First-principles data

Compound & Space group & Case & Theory & Result \\
\hline
FeB-type TiSi & Pnma & -1% uniaxial strain along [100] & DFT (LDA) & d_max from Ti to its first coordination shell 2.712 Å; average Poisson strain 0.272 % \\
O4TiW & No. 12 & biaxial ε∥ = -0.5%, (001) plane & DFT-PBE & d_max from Ti to its first coordination shell 1.976 Å; ε⊥ (normal to the (001) plane) 0.260 % \\